non-crystalline HfO2 with 6.7 surface OH groups per square nanometer, reaction C5H13O2Si* + H2 → C5H14O2Si + H* at a full inhibitor layer of trimethoxy(propyl)silane (bound by Si(nPr)(OMe)3 + H* → SiC5H13O2* + CH4O; 2.5 per nm²), 1.19 nm² cell | optB88-vdW//r²SCAN+rVV10 (remark: r2SCAN+rVV10 missed its lab check on layers' densities and losses; one patch of a glass that a learned potential made; the reference surface relaxed to a lower form) | ΔE_r for forming the adsorbed products from the non-interacting reactants: 1.74 eV | ΔE_r for non-interacting reactants going to non-interacting products: 2.44 eV | desorption energy E_des of the gas-phase product: 0.70 eV
cleavage of adsorbed SiBrCl into adsorbed SiCl and one Br adatom on the Si-terminated (021) face of TiSi2 in the C49 structure (lattice constants ordered a < c < b) | RPBE//rev-vdW-DF2 (remark: not checked against measurements) | Δ_rE for separately adsorbed species: -0.63 eV
F-terminated Si(100)-(2×1), one F per dimer atom, etch step (*Ge)SiF3 + F2(g) → *GeF + SiF4(g) (F2 breaking the last Si-Ge back bond; once the site has reacted with 2 F2; Ge in place of two of the site's Si neighbours), 1.18 nm² cell | HSE06-D3(BJ)//r²SCAN+rVV10 (remark: not checked against measurements) | energy change of reaction, separated reactants to products after desorption: -6.66 eV
reaction Ru(C2H5)Cp(CO)2* → RuCp(CO)2* + C2H5* on Ru(10-15) | rev-vdW-DF2 (remark: this method puts whole depositions too far uphill) | Δ_rE for separately adsorbed species: -1.79 eV
the reaction HCOOH* + Cl* → HCOO* + HCl* on Cu(111) | rev-vdW-DF2 (remark: not checked against measurements) | Δ_rE for separately adsorbed species: 0.76 eV
cleavage of hydrogen from surface-bound NH2, with NH and H both staying adsorbed, on NbSi2(10-12) terminated by silicon | r²SCAN+rVV10//rev-vdW-DF2 (remark: not checked against measurements; the surface itself rearranges) | Δ_rE for separately adsorbed species: -0.17 eV
bare monoclinic ZrO2(-111), reaction Hf(NMe2)3* → Hf(NMe2)2* + NMe2* (further dissociation; following Hf(NMe2)4 → Hf(NMe2)3* + NMe2*; the grafted Hf is bonded to three O of the surface), 1.33 nm² cell | r²SCAN+rVV10 (remark: not checked against measurements) | reaction energy: 1.26 eV
bond scission of adsorbed AlH2F that gives AlHF* and H* on molybdenum (110) | optB88-vdW//rev-vdW-DF2 (remark: this method puts whole depositions too far uphill) | Δ_rE for separately adsorbed species: -0.09 eV